When a (101)-oriented surface of La5Ag4Al [P4/mmm, #123] (11.0 Å thick layer) is calculated with HSE06 (remark: doubtful: it includes the strain energy of another functional's geometry), the surface energy is 1.01 J/m2.
We ran HSE06 on I substituting for Cl (next to 2 Cd and 2 Sr) in SrPbCdO2Cl2 [Cm] (1 in 8) and found that its calculated widest gap near the Fermi level is 4.017 eV and its calculated gap between filled and empty levels is 4.017 eV.